Calculated properties

4H-SiC, defect pair of chlorine replacing carbon and arsenic replacing silicon, on the hexagonal site of Si and the quasi-cubic site of C, net spin 1 μB at charge +3 and 0 μB at charge +2; HSE (remark: the pair isn't bound at some charges; other motions may carry the capture; such barriers missed their lab check, and real ones can be far lower); Marcus barrier for electron capture in charge state +3 1.47 eV
bixbyite (Ia-3) In2O3 with a hydroxylated (111) face carrying bridging OH at an areal density of 3.4 nm⁻², N atom (in H3N2; bonded to H and N, and to 2 In of the surface) of the adsorbed product of the step OH* + N2H4 → NHNH2* + H2O, coverage 0.56 per nm²; r2SCAN ΔSCF on r2SCAN+rVV10 geometries (remark: not checked against measurements; the product may have lower forms); N 1s binding energy shift relative to N bonded to 2 H and N in gas-phase N2H4 -2.66 eV; initial-state contribution to the N 1s core-level shift relative to N bonded to 2 H and N in gas-phase N2H4 0.19 eV; core-hole screening contribution to the N 1s binding energy shift with respect to N bound to 2 H and another N in gaseous N2H4 -2.85 eV